compound	case	method	remark	log10 D_eff [cm²/s] (T = 100 °C, E_F = CBM, trapping at q = -1)	log10 D_eff [cm²/s] (T = 200 °C, E_F = CBM, trapping at q = -1)	log10 D_eff [cm²/s] (T = 300 °C, E_F = CBM, trapping at q = -1)	log10 D_eff [cm²/s] (T = 400 °C, E_F = CBM, trapping at q = -1)
interstitial hydrogen in low-density amorphous InGaZnO4 (4.75 g/cm³)	simulation cell of 168 atoms, sample ID 4	HISS + transition-state theory with r²SCAN prefactors	a learned potential made the glass; the activation energy is too high, to judge by measurements	-22.2	-17.8	-15.0	-13.1